{"formula": "Pd3Ag2Sn", "sg": "P2/m", "xc": "HSE06", "volume [Å³/atom]": 16.7}